We ran r2SCAN-D4//ωB97X-D3(BJ) on the gas-phase dissociation ZnCl(NMe2) → ZnCl + NMe2 (remark: not checked against measurements) and found that its dissociation energy at 0 K is 2.61 eV.
When CH3OH adsorbed on the Al-terminated (110) surface of γ-TiAl is calculated with detailed balance with unit sticking on rev-vdW-DF2 (remark: this method missed its lab check on binding energies), the log10 of the desorption rate constant in s⁻¹ at 200 °C is 9.0, the log10 of the desorption rate constant in s⁻¹ at 300 °C is 10.1 and the log10 of the desorption rate constant in s⁻¹ at 400 °C is 10.9.
We ran HISS on oxygen vacancy with 2 incorporated hydrogen atoms near the interface of amorphous HfO2 on amorphous InGaZn4O7 (5.4 Å into the a-HfO2 from interface 1) (remark: one site in one model; the defect moves or rebonds away from this site; a lower structure may be missing; the passivant doesn't stay bonded at the defect; not checked against measurements) and found that its Eb relative to 2 free H atoms (positive if bound), EF at the VBM of a-InGaZn4O7 is 11.47 eV, its total detachment energy of 2 H to free atoms, Fermi level at midgap of amorphous InGaZn4O7 is 8.08 eV and its Eb relative to 2 free H atoms (positive if bound), EF at the CBM of a-InGaZn4O7 is 4.68 eV.
We ran ωB97M-V//ωB97X-D3(BJ) on the gas-phase dissociation TaOI⁻ → TaO + I⁻ (remark: not checked against measurements) and found that its dissociation energy at 0 K is 1.81 eV.
When an O atom (bonded to 1 In and 2 Ga; 3.88 Å from the defect) at an O vacancy (charge 0; the missing O was bonded to 3 Ga; nearest metals Ga at 1.4 Å, Ga at 1.7 Å, Ga at 2.1 Å, Ga at 3.5 Å and Ga at 3.5 Å) in amorphous InGaZnO_x (In/Ga/Zn molar ratio 1/3/2) is calculated with DFT (r2SCAN) (remark: not checked against measurements; a learned potential made the glass; with the core hole its sign may differ), the initial-state O 1s core-level binding energy shift relative to the O average in the defect-free film is -0.23 eV and the initial-state oxygen 1s core-electron binding energy minus that of the same atom without the defect is -0.07 eV.
We ran DFT (r2SCAN) on WSi2 in #139 (C11b phase, tensile loading in the [100] direction with the other stresses relaxed, hydrostatic pressure fixed at 4 GPa, stress and strain measured from the hydrostatically loaded state) (remark: past the first instability in r2SCAN) and found that its volumetric strain at a tensile strain of 15% is 8.9 %, its volumetric strain at a tensile strain of 16.2% is 9.2 % and its volumetric strain at a tensile strain of 17.5% is 8.9 %.
We ran transition-state theory on optB88-vdW//r2SCAN+rVV10 on Mo(C6H6)2 adsorbed on a full inhibitor layer of acetylacetone (enol) (bound by Hacac → C5H7O2* + ½ H2; 2.7 per nm²), less one molecule per cell, on clean tungsten (110) surface (lateral cell area: 1.48 nm²) (remark: not checked against measurements; a structure isn't fully relaxed; with estimated vibrations) and found that its Arrhenius activation energy for molecular desorption (250 °C) is 1.61 eV, its log10[k_des,mol (s⁻¹)] at 150 °C is -1.6, its log10[k_des,mol (s⁻¹)] at 250 °C is 2.1 and its log10[k_des,mol (s⁻¹)] at 350 °C is 4.6.
We ran r2SCAN+rVV10//rev-vdW-DF2 on CH2NH* dissociation to CH2* and NH* on the silicon-terminated hexagonal MoSi2(10-11) surface (remark: not checked against measurements) and found that its reaction energy with each species adsorbed separately is -0.60 eV.
When the gas-phase reaction GeCl3(OEt) → GeCl3 + OEt is calculated with a collision-limit estimate on ωB97M-V//PBE0-D3(BJ) (remark: not checked against measurements), the upper limit of log10 k∞ (k∞ in s⁻¹) at 200 °C is -18.6, the upper limit of log10 k∞ (k∞ in s⁻¹) at 300 °C is -11.8 and the upper limit of log10 k∞ (k∞ in s⁻¹) at 400 °C is -7.1.
We ran DFT (r2SCAN) on the V_O defect in monoclinic Ga2O3 (O site with Ga coordination number 3 and average bond distance 1.87 Å, supercell moment 1 μB for charge +1, 0 μB for charge 0, metastable atomic arrangement for charge +1) (remark: one charge is never the lowest (negative U); such energies were too low in their lab check) and found that its Eem for electron capture at q = +1 (vertical, if radiative) is 0.60 eV and its vertical photoionisation energy for electron release from charge state 0 is 2.96 eV.
We ran DFT (r2SCAN) on O at an interstitial site in amorphous In-Ga oxide (In:Ga = 1:1 at. ratio) (site hosting a peroxide anion at net defect charge 0, cation–O distances 1.90 Å (Ga), 2.18 and 2.53 Å (both In) for one atom, 2.13 and 2.43 Å (both In) for the other) (remark: a learned potential made the glass; not checked against measurements, and a related check on crystals missed; one site in one model) and found that its (0/2-) thermodynamic transition level above the valence band edge is 0.63 eV.
We ran hybrid DFT (HSE06) on the Ti adatom on the S side of free-standing monolayer Janus 2H-MoSSe (remark: not checked against measurements) and found that its E_form of the neutral defect relative to bulk hcp Ti is 1.61 eV.
We ran DFT-PBEsol on wurtzite AlN with 16.7% Mg and 16.7% Hf on the cation sublattice ((0001) film, biaxial strain ε = -2%, one quasi-random cation arrangement in an Al32Mg8Hf8N48 cell) (remark: the same calculation in r2SCAN+rVV10 missed its lab check) and found that its piezoelectric coupling coefficient kt^2 is 10.7 %.
We ran HSE06 on r2SCAN geometries on Al-doped 4H-SiC (P6₃mc, 1.56% of Si sites substituted, 7.6×10²⁰ cm⁻³) (neutral dopant in a periodic supercell, hexagonal site with 4 C neighbors, undoped r2SCAN lattice parameters, 3m site symmetry, without SOC) (remark: not checked against measurements; another form is close in energy, and other methods may prefer it) and found that its VBM position above EF is 0.131 eV and its depth of EF below the CB edge is 3.198 eV.
We ran rev-vdW-DF2 on the band of the torsion of OH bonded to Hf (one mode per cell) at the reacting site after the step Hf-O-H* + HfCl4 → Hf-O-HfCl3* + HCl (earlier: HfCl4 binds at O-H and loses Cl as HCl, then H2O replaces the grafted group's Cl with OH, releasing HCl (three times)) on alpha-cristobalite SiO2 (101) surface carrying 4.9 × 10¹⁴ single silanols/cm² (lateral cell size 1.6 nm²) (remark: not checked against measurements; the product may have lower forms; less sure, as it couples to atoms that were held) and found that its IR intensity per cell from the dynamic dipole normal to the surface is 7.5 km/mol.
When aqueous [Co(CHO2)(H2O)5]⁺ (octahedral, quartet, ligand bound by 1 carboxyl O; ligand, in any protonation state: formate) is calculated with ωB97M-V/SMD//B3LYP-D4 with no outer waters, the HOMO energy level (E_HOMO) is -10.114 eV, the LUMO level (possibly a diffuse orbital) is 0.494 eV, the ΔG_solv (implicit solvent) is -356.3 kJ mol⁻¹ and the dipole moment μ about the centre of mass is 11.93 D.